DFT results

monolayer WSi2N4 on ZrSiTe was studied in r2SCAN+rVV10 with HSE06 band edges (remark: this method failed a lab check: a barrier's change between two contacts, against spectra), where its electron injection barrier equals 1.87 eV and its hole injection barrier equals 0.824 eV. NdScO3 (100) [Pnma] grown on La2O3 (110) [Ia-3] was studied in r2SCAN+rVV10 with HSE06 band edges (remark: 4f levels left out), where its VBO (NdScO3 − La2O3) equals -0.383 eV and its CBO (NdScO3 − La2O3) equals 0.826 eV.